Computed values

Ga3Al5P7As in R3m, neutral Ga vacancy (site 2 of 3), 48-atom cell; DFT (PBEsol); calculated widest gap near the Fermi level: 0.887 eV; calculated gap between filled and empty levels: 0.000 eV
PbCd3SSe3 in #25, point defect Sn(Pb), on 1 of 4 sublattice sites; r2SCAN+rVV10; calculated widest gap near the Fermi level: 0.916 eV; calculated gap between filled and empty levels: 0.916 eV
Mg5VO6 in #12; DFT (r2SCAN) (remark: doubtful: the result may have an error that comes from the set-up or the analysis); calculated widest gap near the Fermi level: 1.837 eV
AcFBrI, point defect O(F) in a sheet, on 1 of 9 sublattice sites; DFT (r2SCAN); calculated widest gap near the Fermi level: 4.143 eV; calculated gap between filled and empty levels: 0.000 eV
CoC14N2H18O5 in #6, point defect P(O) (site 1 of 5), on 1 of 5 sublattice sites; DFT-LDA (remark: doubtful); calculated widest gap near the Fermi level: 1.081 eV
ordered Mg0.75Zn0.25O in #15; hybrid DFT (HSE06); calculated widest gap near the Fermi level: 5.176 eV; calculated gap between filled and empty levels: 5.176 eV
Cs3As2Cl9 in #164, point defect V(Cs)⁰ (site 2 of 2), 28-atom simulation cell; AM05; calculated widest gap near the Fermi level: 2.575 eV; calculated gap between filled and empty levels: 0.000 eV
InGa4Al3P8 in #111, point defect Ge(P) (next to 1 Al, 2 Ga and 1 In), on 1 of 16 sublattice sites; mBEEF; calculated widest gap near the Fermi level: 1.375 eV; calculated gap between filled and empty levels: 0.000 eV
Bi2Sb4SeTe8, point defect Te(Bi)⁰ (next to 2 Se and 4 Te) in a sheet, 30-atom simulation cell; r2SCAN+D3(BJ)-ATM; calculated widest gap near the Fermi level: 0.325 eV; calculated gap between filled and empty levels: 0.000 eV
chalcopyrite-type CuPN2; PBE0; calculated widest gap near the Fermi level: 4.041 eV; calculated gap between filled and empty levels: 4.041 eV
chalcopyrite MgGeAs2, point defect Ti(Mg), on 1 of 8 sublattice sites; GW (G₀W₀@r2SCAN) (remark: doubtful); calculated widest gap near the Fermi level: 0.769 eV
CsCuSe4 in #19, point defect Cu(i)⁰, 48-atom simulation cell; hybrid DFT (HSE06); calculated widest gap near the Fermi level: 0.371 eV; calculated gap between filled and empty levels: 0.000 eV